tetragonal Nb$_{2}$TiSi$_{2}$ (space group P4/mbm)
functional: TPSS
density of electronic states g(E) within roughly 0.2 eV on either side of the Fermi level: 0.282 states/eV per atom

hexagonal nickel disulfide (space group P6$_{3}$mc), -3.6% axial strain in the [11$\bar{2}$0] direction
functional: r2SCAN-L
density of electronic states g(E) within roughly 0.2 eV on either side of the Fermi level: 0.322 states/eV per atom

monoclinic BiNiNb$_{2}$ (space group P2$_{1}$/m), (010) in-plane biaxial strain of +0.5%
functional: HSEsol+SOC
density of electronic states g(E) within roughly 0.2 eV on either side of the Fermi level: 0.527 states/eV per atom
energy relative to the unstrained structure: 0.410 meV/atom
average in-plane stress (σ$_{xx}$ + σ$_{yy}$)/2 (tensile > 0): 0.575 GPa

tetragonal Hg$_{5}$Cu$_{4}$Mn (space group P4/mmm), (001) in-plane biaxial strain of -1.2%
functional: vdW-DF2
density of electronic states g(E) within roughly 0.2 eV on either side of the Fermi level: 0.378 states/eV per atom
spin polarization near the Fermi level: -26.40 %
highest spin moment of any atom: 3.829 μ_B

cubic Co$_{2}$Np (space group Fd$\bar{3}$m), (001) in-plane biaxial strain of +2.25%
functional: MS-PBEl
density of electronic states g(E) within roughly 0.2 eV on either side of the Fermi level: 1.789 states/eV per atom
spin polarization near the Fermi level: 60.84 %
highest spin moment of any atom: 2.798 μ_B
measured: unstrained Co2Np (Laves phase, Fd-3m): ordered moment = 0.5 μB (polycrystal, for Np, 5 K, field-induced ferromagnetic state above 25 kOe, neutron diffraction)

tetragonal Ti$_{2}$FeSi$_{2}$ (space group P4/mbm), with the lattice vectors of FeTi$_{2}$Ge$_{2}$
functional: WC
density of electronic states g(E) within roughly 0.2 eV on either side of the Fermi level: 0.629 states/eV per atom
spin polarization near the Fermi level: -3.32 %
highest spin moment of any atom: 1.228 μ_B

rhombohedral PtSnNbS$_{6}$ (space group R3)
functional: r²SCAN
density of electronic states g(E) within roughly 0.2 eV on either side of the Fermi level: 0.414 states/eV per atom

L21 Co$_{2}$MnSi, (111) in-plane biaxial strain of -2%
functional: r²SCAN
density of electronic states g(E) within roughly 0.2 eV on either side of the Fermi level: 0.269 states/eV per atom
mean Fermi speed: 5.830 10⁵ m/s
spin polarization near the Fermi level: 99.51 %
highest spin moment of any atom: 3.110 μ_B
energy relative to the unstrained structure: 14.76 meV/atom
average in-plane stress (σ$_{xx}$ + σ$_{yy}$)/2 (tensile > 0): -11.22 GPa
measured: unstrained Co2MnSi (L21, Fm-3m): ordered moment = 3.6 μB (for Mn)